Within r2SCAN meta-GGA, CdZn₂O₃ (Cc, #9) is found to have a vibrational free energy (50 K) of 55 meV/atom, a vibrational free energy (100 K) of 52 meV/atom, a vibrational free energy (200 K) of 39 meV/atom, a vibrational free energy (298 K) of 17 meV/atom, a vibrational free energy (600 K) of -86 meV/atom and a vibrational free energy (1000 K) of -280 meV/atom.
Within r2SCAN+rVV10, BaTe₂F₁₀ (C2/c, #15) is found to have a vibrational free energy (50 K) of 47 meV/atom, a vibrational free energy (100 K) of 44 meV/atom, a vibrational free energy (200 K) of 28 meV/atom, a vibrational free energy (298 K) of 3 meV/atom, a vibrational free energy (600 K) of -112 meV/atom and a vibrational free energy (1000 K) of -322 meV/atom.
Na₃Ca₂TaO₆ (Fddd, #70) was studied in r2SCAN meta-GGA, where its vibrational free energy (50 K) equals 58 meV/atom, its vibrational free energy (100 K) equals 57 meV/atom, its vibrational free energy (200 K) equals 48 meV/atom, its vibrational free energy (298 K) equals 31 meV/atom, its vibrational free energy (600 K) equals -59 meV/atom and its vibrational free energy (1000 K) equals -235 meV/atom.
double perovskite Ba₂MnMoO₆ (Fm-3m, #225) was studied in r2SCAN+U, where its vibrational free energy (50 K) equals 53 meV/atom, its vibrational free energy (100 K) equals 51 meV/atom, its vibrational free energy (200 K) equals 38 meV/atom, its vibrational free energy (298 K) equals 17 meV/atom, its vibrational free energy (600 K) equals -88 meV/atom and its vibrational free energy (1000 K) equals -283 meV/atom.
Bi5Ga3Cl12 (R-3c) was studied in r2SCAN+rVV10, where its vibrational free energy (50 K) equals 24 meV/atom, its vibrational free energy (100 K) equals 16 meV/atom, its vibrational free energy (200 K) equals -13 meV/atom, its vibrational free energy (298 K) equals -53 meV/atom, its vibrational free energy (600 K) equals -219 meV/atom and its vibrational free energy (1000 K) equals -499 meV/atom.
Within r2SCAN meta-GGA, CaGeF₆ (R-3, #148) is found to have a vibrational free energy (50 K) of 57 meV/atom, a vibrational free energy (100 K) of 54 meV/atom, a vibrational free energy (200 K) of 42 meV/atom, a vibrational free energy (298 K) of 21 meV/atom, a vibrational free energy (600 K) of -79 meV/atom and a vibrational free energy (1000 K) of -269 meV/atom.
CuGa₂Cl₈ (copper(II) tetrachlorogallate) (P2₁/c, #14) was studied in r2SCAN+rVV10, where its vibrational free energy (50 K) equals 32 meV/atom, its vibrational free energy (100 K) equals 26 meV/atom, its vibrational free energy (200 K) equals 4 meV/atom, its vibrational free energy (298 K) equals -29 meV/atom, its vibrational free energy (600 K) equals -172 meV/atom and its vibrational free energy (1000 K) equals -421 meV/atom.
Nb₃Ni₃C (Fd-3m, #227) was studied in r2SCAN meta-GGA, where its vibrational free energy (50 K) equals 43 meV/atom, its vibrational free energy (100 K) equals 41 meV/atom, its vibrational free energy (200 K) equals 25 meV/atom, its vibrational free energy (298 K) equals 0.0 meV/atom, its vibrational free energy (600 K) equals -118 meV/atom and its vibrational free energy (1000 K) equals -332 meV/atom.
BaMnB₂O₅ (P2₁/c, #14) was studied in r2SCAN+U, where its vibrational free energy (50 K) equals 93 meV/atom, its vibrational free energy (100 K) equals 91 meV/atom, its vibrational free energy (200 K) equals 82 meV/atom, its vibrational free energy (298 K) equals 66 meV/atom, its vibrational free energy (600 K) equals -14 meV/atom and its vibrational free energy (1000 K) equals -172 meV/atom.
Within r2SCAN+U, MnTaWO₆ (P4₂nm, #102) is found to have a vibrational free energy (50 K) of 66 meV/atom, a vibrational free energy (100 K) of 65 meV/atom, a vibrational free energy (200 K) of 56 meV/atom, a vibrational free energy (298 K) of 39 meV/atom, a vibrational free energy (600 K) of -48 meV/atom and a vibrational free energy (1000 K) of -219 meV/atom.
CaBi₂O₆ (P4₂/mnm, #136) was studied in r2SCAN meta-GGA, where its vibrational free energy (50 K) equals 59 meV/atom, its vibrational free energy (100 K) equals 57 meV/atom, its vibrational free energy (200 K) equals 46 meV/atom, its vibrational free energy (298 K) equals 27 meV/atom, its vibrational free energy (600 K) equals -69 meV/atom and its vibrational free energy (1000 K) equals -252 meV/atom.
Within r2SCAN meta-GGA, Ti2CN (P4/mmm) is found to have a vibrational free energy (50 K) of 79 meV/atom, a vibrational free energy (100 K) of 78 meV/atom, a vibrational free energy (200 K) of 74 meV/atom, a vibrational free energy (298 K) of 63 meV/atom, a vibrational free energy (600 K) of -4 meV/atom and a vibrational free energy (1000 K) of -147 meV/atom.
Within r2SCAN meta-GGA, SrMnPF (P4/nmm, #129) is found to have a vibrational free energy (50 K) of 38 meV/atom, a vibrational free energy (100 K) of 35 meV/atom, a vibrational free energy (200 K) of 21 meV/atom, a vibrational free energy (298 K) of -4 meV/atom, a vibrational free energy (600 K) of -123 meV/atom and a vibrational free energy (1000 K) of -338 meV/atom.
C₁₄H₁₄CoN₂O₈ (P-1, #2) was studied in r2SCAN+rVV10, where its vibrational free energy (50 K) equals 197 meV/atom, its vibrational free energy (100 K) equals 196 meV/atom, its vibrational free energy (200 K) equals 191 meV/atom, its vibrational free energy (298 K) equals 182 meV/atom, its vibrational free energy (600 K) equals 136 meV/atom and its vibrational free energy (1000 K) equals 36 meV/atom.
MgMo₂O₄ (Fd-3m, #227) was studied in r2SCAN+U, where its vibrational free energy (50 K) equals 69 meV/atom, its vibrational free energy (100 K) equals 68 meV/atom, its vibrational free energy (200 K) equals 60 meV/atom, its vibrational free energy (298 K) equals 46 meV/atom, its vibrational free energy (600 K) equals -33 meV/atom and its vibrational free energy (1000 K) equals -194 meV/atom.
Gd₂OSe₂ (Pnma, #62) was studied in r2SCAN meta-GGA, where its vibrational free energy (50 K) equals 32 meV/atom, its vibrational free energy (100 K) equals 28 meV/atom, its vibrational free energy (200 K) equals 8 meV/atom, its vibrational free energy (298 K) equals -23 meV/atom, its vibrational free energy (600 K) equals -161 meV/atom and its vibrational free energy (1000 K) equals -401 meV/atom.
Within r2SCAN+rVV10, tolbachite (CuCl2) (C2/m) is found to have a vibrational free energy (50 K) of 32 meV/atom, a vibrational free energy (100 K) of 28 meV/atom, a vibrational free energy (200 K) of 8 meV/atom, a vibrational free energy (298 K) of -23 meV/atom, a vibrational free energy (600 K) of -158 meV/atom and a vibrational free energy (1000 K) of -398 meV/atom.
Within r2SCAN meta-GGA, KH₄C₂PO₆ (P2₁, #4) is found to have a vibrational free energy (50 K) of 161 meV/atom, a vibrational free energy (100 K) of 159 meV/atom, a vibrational free energy (200 K) of 151 meV/atom, a vibrational free energy (298 K) of 138 meV/atom, a vibrational free energy (600 K) of 75 meV/atom and a vibrational free energy (1000 K) of -50 meV/atom.
Within r2SCAN meta-GGA, Ca8P5Cl (I-4) is found to have a vibrational free energy (50 K) of 34 meV/atom, a vibrational free energy (100 K) of 31 meV/atom, a vibrational free energy (200 K) of 15 meV/atom, a vibrational free energy (298 K) of -12 meV/atom, a vibrational free energy (600 K) of -136 meV/atom and a vibrational free energy (1000 K) of -361 meV/atom.
PbPa₂O₆ (P-3m1, #164) was studied in r2SCAN meta-GGA, where its vibrational free energy (50 K) equals 53 meV/atom, its vibrational free energy (100 K) equals 50 meV/atom, its vibrational free energy (200 K) equals 36 meV/atom, its vibrational free energy (298 K) equals 14 meV/atom, its vibrational free energy (600 K) equals -92 meV/atom and its vibrational free energy (1000 K) equals -290 meV/atom.
Sc5Pd4Si6 (Immm) was studied in r2SCAN meta-GGA, where its vibrational free energy (50 K) equals 42 meV/atom, its vibrational free energy (100 K) equals 40 meV/atom, its vibrational free energy (200 K) equals 27 meV/atom, its vibrational free energy (298 K) equals 4 meV/atom, its vibrational free energy (600 K) equals -107 meV/atom and its vibrational free energy (1000 K) equals -313 meV/atom.
Bi₂Ge₂Te₅ (R3m, #160) was studied in r2SCAN+rVV10, where its vibrational free energy (50 K) equals 16 meV/atom, its vibrational free energy (100 K) equals 7 meV/atom, its vibrational free energy (200 K) equals -25 meV/atom, its vibrational free energy (298 K) equals -69 meV/atom, its vibrational free energy (600 K) equals -248 meV/atom and its vibrational free energy (1000 K) equals -545 meV/atom.
Ba₂Co₂ClF₇ (P2₁/m, #11) was studied in r2SCAN+U, where its vibrational free energy (50 K) equals 39 meV/atom, its vibrational free energy (100 K) equals 36 meV/atom, its vibrational free energy (200 K) equals 20 meV/atom, its vibrational free energy (298 K) equals -6 meV/atom, its vibrational free energy (600 K) equals -126 meV/atom and its vibrational free energy (1000 K) equals -345 meV/atom.
orthorhombic cesium lead tribromide (Pnma, #62) was studied in r2SCAN+rVV10, where its vibrational free energy (50 K) equals 9 meV/atom, its vibrational free energy (100 K) equals -4 meV/atom, its vibrational free energy (200 K) equals -45 meV/atom, its vibrational free energy (298 K) equals -98 meV/atom, its vibrational free energy (600 K) equals -307 meV/atom and its vibrational free energy (1000 K) equals -643 meV/atom.